Calculations on the reaction cyclo[C(CH)CCCHCH]* → CHCCHCHCC* on Al-terminated D023-ZrAl3(110) with RPBE//rev-vdW-DF2 yield a reaction barrier measured from the adsorbed reactant of 1.57 eV.